Simulation summary

| compound | space group | system | theory | result |
|---|---|---|---|---|
| tetragonal LiBaMgAlSiN₄ | P4₂, No. 77 | - | r²SCAN+rVV10 | mean atomic volume 12.0 A^3/atom |
| orthorhombic ordered Cs₂In₁.₅Al₀.₅SiP₄ | P222, No. 16 | - | r²SCAN+rVV10 | shear modulus 16 GPa; Young modulus 40 GPa |
| monoclinic Lu₄Hf₆Ga₂N₅ | C2/m, No. 12 | - | DFT (PBEsol) | net magnetization 0.00 μB per atom |
| triclinic Be₇H₄Te₅ | P1, No. 1 | - | r²SCANh | calculated minimum direct band gap 3.81 eV; volumetric mass density 4.27 g/cc; signed distance to the hull of all other phases (positive above) 11 meV/atom |
| orthorhombic KCa₂YTe₄ | Cmmm, No. 65 | - | r²SCAN+rVV10 | mean atomic volume 33.5 A^3/atom |
| triclinic PbIn₃₂Sn₈S₃₁ | P1, No. 1 | - | HSEsol | calculated bandgap 1.05 eV |
| rhombohedral BaLaS₂ | R3̄m, No. 166 | - | DFT (r2SCAN) | shear modulus 35 GPa; Young modulus 88 GPa |
| ZnTi2O4 | R3m | - | DFT (r2SCAN) | net magnetization 0.00 μB per atom |
| cubic Mo₅O₁₂ | P2₁3, No. 198 | - | hybrid DFT (HSE06) | calculated bandgap 1.97 eV |
| Y3Si2As | Pmmn | - | DFT (r2SCAN) | volumetric mass density 4.82 g/cc; signed distance to the hull of all other phases (positive above) 26 meV/atom; cohesion energy 5.27 eV atom⁻¹; density of states at the Fermi level 0.34 per eV per atom |
| monoclinic HoErOs₂B₄ | P2₁/m, No. 11 | - | r²SCAN+rVV10 | mean atomic volume 12.1 A^3/atom |
| CaSnSiO5 | C2/c | - | DFT (r2SCAN) | net magnetization 0.00 μB per atom |
| orthorhombic SrMg₂AlN₃ | Pnnm, No. 58 | - | DD-RSH-CAM with spin-orbit coupling | calculated bandgap 3.60 eV |
| orthorhombic ScAlTe₃ | Cmc2₁, No. 36 | - | HSE06+D3 | net magnetization 0.00 μB per atom |
| Nb8Co7Ge8 | F-43m | - | DFT (r2SCAN) | shear modulus 102 GPa; Young modulus 258 GPa |
| Ga2P3N7 | P21212 | - | DFT (r2SCAN) | mean atomic volume 10.6 A^3/atom |
| cubic TlP | F4̄3m, No. 216 | - | DFT (r2SCAN) | volumetric mass density 7.07 g/cc; cohesion energy 2.59 eV atom⁻¹; density of states at the Fermi level 0.006 per eV per atom |
| LiAlSi2As4 | Pc | - | DFT (r2SCAN) | shear modulus 37 GPa; Young modulus 92 GPa |
| tetragonal Ba₂RhH₆ | I4/mmm, No. 139 | (103) surface | DFT (r2SCAN) | surface energy σ 0.47 J m-2 |
| tetragonal Ta₈InBi | I4mm, No. 107 | - | r²SCAN+rVV10 | B0 133 GPa |
| rock-salt TaC | Fm-3m | - | DFT (PBEsol) | net magnetization 0.00 μB per atom |
| monoclinic LiCdZn₇GaSe₈S₂ | P2/m, No. 10 | - | r²SCAN+rVV10 | calculated bandgap 1.43 eV |
| In31Bi29O | P1 | - | r²SCAN+rVV10 | volumetric mass density 8.72 g/cc; signed distance to the hull of all other phases (positive above) 36 meV/atom; cohesion energy 2.66 eV atom⁻¹; density of states at the Fermi level 0.25 per eV per atom |
| orthorhombic In₃SbS₂ | Pmn2₁, No. 31 | neutral S vacancy (VS), S-rich | r²SCAN+rVV10 | defect formation enthalpy ΔHf 1.56 eV |